Calculated properties

| Compound | Symmetry | System | Method | Remark | Energy relative to the P63/mmc ordering [meV/atom] |
|---|---|---|---|---|---|
| CuFe3 | Pmm2, orthorhombic | - | DFT-LDA | doubtful | 2.809 |
| LuNaTe2 | P-6m2, hexagonal | - | PBEsol+D3 | doubtful: it includes the strain energy of another functional's geometry | 243.2 |
| MgMoN2 | P3m1 | P3m1 order with 25% unlike pairs | DFT-LDA | doubtful: it includes the strain energy of another functional's geometry | 393.5 |